First-principles data

With r2SCAN meta-GGA, we obtain for La4RuZn (C2/c) a theoretical bandgap of 0.0 eV.